Simulation summary

N at the asymmetric 31° grain boundary (-5 -3 4)/(-3 2 1) in θ-CuAl2 (lowest arrangement found, 3.63 solute atoms per nm²) was studied in r2SCAN (remark: the solute changed the boundary's structure), where its minimum N-Al distance equals 1.82 Å and its mean atomic volume of the N solutes from Voronoi tessellation equals 10.6 Å^3.
N migration by the interstitial mechanism in AuAl2 (Fm-3m) (at the highest saddle for diffusion in three dimensions, N next to 2 Al and 1 Au) was studied in r2SCAN, where its minimum N-Al distance equals 1.80 Å, its minimum N-Au distance equals 2.23 Å, its N offset from the nearest ideal Al position equals 1.53 Å and its N jump distance equals 0.96 Å.
The Si_Al-N_i pair in cubic Al (#225) (supercell of 108 sites, pair distance 4.37 Å, 1 shared host neighbour, N with 4 neighbouring Al) was studied in r2SCAN, where its minimum N-Al distance equals 1.85 Å.
Within r2SCAN, the V_Ti–N complex in tetragonal Ti-Al compound TiAl3 (#139) (N coordinated by 4 Al and 1 Ti) is found to have a minimum N-Al distance of 1.91 Å, a minimum N-Ti distance of 2.03 Å and an off-center displacement of N from the vacancy at the nearest ideal Ti site of 1.87 Å.
N trapped at a vacancy of Al in Ru2Al3 (I4/mmm) (the lowest of the inequivalent Al sites, N next to 1 Al and 4 Ru) was studied in r2SCAN, where its minimum N-Al distance equals 1.97 Å, its minimum N-Ru distance equals 2.05 Å and its off-center displacement of N from the vacancy at the nearest ideal Al site equals 1.07 Å.
Within r2SCAN, interstitial N at the Σ3 (111)[1-10] symmetric tilt grain boundary in CsCl-type RuAl (6.49 solute atoms per nm²) (remark: the solute's site lies off the boundary plane) is found to have a minimum N-Al distance of 1.87 Å, a minimum N-Ru distance of 2.05 Å, a net atomic charge of the N solute from Bader analysis of -1.74 e and a grain boundary expansion relative to the clean boundary, measured along the boundary normal of 0.45 Å.